Simulation summary

* cubic TaFeRu2 (No. 225): DFT-r2SCAN sizes of spin moments (with spin-orbit coupling, Fe) 3.48 μB, sizes of spin moments (with spin-orbit coupling, Ru) 0.70 μB, net spin moment (with spin-orbit coupling) 4.75 μB per formula unit
* Sr3Mg2Bi4 (C2/m): r2SCAN+rVV10 elastic constant (C46) 4.6 GPa
* rhombohedral Ca4AgZn3 (No. 166): DFT-r2SCAN formation energy -0.24 eV per atom
* Pt6AgZn (P4/mmm): DFT-r2SCAN states at Fermi level with spin-orbit coupling 0.77 per eV per atom
* tetragonal Cs2RbCd2F7 (No. 139): r2SCAN + SOC valence spin splitting 0.00 meV, valence spin splitting coefficient α 0.00 eV Å, conduction spin splitting 0.00 meV, conduction spin splitting coefficient α 0.00 eV Å
* orthorhombic Hf4CoCu3 (No. 25): DFT-r2SCAN sizes of spin moments (with spin-orbit coupling, Hf) 0.11 μB, sizes of spin moments (with spin-orbit coupling, Co) 0.87 μB
* MnPd2Cu (P4/mmm): DFT-r2SCAN site moments (Mn) 4.13 μB, site moments (Pd) 0.17 μB
* orthorhombic Hf2Pd2Au (No. 63): DFT-r2SCAN states at the Fermi level per eV per atom of its element (Hf 5d) 0.76, states at the Fermi level per eV per atom of its element (Pd 4d) 0.10, states at the Fermi level per eV per atom of its element (Au 5d) 0.17